First-principles data

LiNaGeF6 [P312] by PET-MAD-S 1.6 (machine-learned potential) → frequency of the lowest Γ-point optical mode (negative values denote imaginary frequencies) 130.5 cm-1
Sc2NiSb [Amm2] by DFT (r2SCAN) → frequency of the lowest Γ-point optical mode (negative values denote imaginary frequencies) 92.61 cm-1
FeCo2PdN [P4/mmm], strained +1.12% in shear between [110] and [001] by MACE-MPA-0 (machine-learned potential) → frequency of the lowest Γ-point optical mode (negative values denote imaginary frequencies) 86.13 cm-1
B4P3Sb [P3m1], under uniaxial strain of +1% in the [1-100] direction, other dimensions fixed by DFT-PBEsol → frequency of the lowest Γ-point optical mode (negative values denote imaginary frequencies) 104.1 cm-1
CuSiAsTe [R3m] by hybrid DFT (HSE06) → frequency of the lowest Γ-point optical mode (negative values denote imaginary frequencies) 51.92 cm-1
LaAgO2 [P6_3/mmc] by r2SCAN+D3(BJ)-ATM → frequency of the lowest Γ-point optical mode (negative values denote imaginary frequencies) 22.94 cm-1, direction-averaged optical dielectric constant 4.491, long-wavelength index of refraction (isotropic average) 2.119, signed birefringence (n_ε − n_ω) -0.060
TiZnSi [Cmcm] by PET-OMAD-S (machine-learned potential) → frequency of the lowest Γ-point optical mode (negative values denote imaginary frequencies) 105.6 cm-1
Zr3Mg2 [R-3m] by EAM (force field) → frequency of the lowest Γ-point optical mode (negative values denote imaginary frequencies) 130.7 cm-1
Ti6Sc2O [P-3m1] by DFT-PBEsol → frequency of the lowest Γ-point optical mode (negative values denote imaginary frequencies) 121.1 cm-1
InAl4PAs4 [R3m], under biaxial strain of +1% in the (0001) plane by DFT-PBEsol → frequency of the lowest Γ-point optical mode (negative values denote imaginary frequencies) 38.92 cm-1
MgYCu2 [Fm-3m] by hybrid DFT (HSE06) → frequency of the lowest Γ-point optical mode (negative values denote imaginary frequencies) 75.81 cm-1
Ir2PtNi [Pmmm] by SG4 → frequency of the lowest Γ-point optical mode (negative values denote imaginary frequencies) 104.5 cm-1
Mo2N [R-3m], at 2 GPa by MACE-MPA-0 (machine-learned potential) → frequency of the lowest Γ-point optical mode (negative values denote imaginary frequencies) 127.6 cm-1
ZnHfBi [P4/nmm] by DFT-PBEsol → frequency of the lowest Γ-point optical mode (negative values denote imaginary frequencies) 66.44 cm-1
MgZn5Te6 [P3m1], under biaxial strain of -1.6% in the (10-10) plane by DFT (r2SCAN) → frequency of the lowest Γ-point optical mode (negative values denote imaginary frequencies) 23.04 cm-1, direction-averaged optical dielectric constant 7.258, long-wavelength index of refraction (isotropic average) 2.694
LiGa3As2Te2 [P-4m2] by DFT (r2SCAN) → frequency of the lowest Γ-point optical mode (negative values denote imaginary frequencies) 43.92 cm-1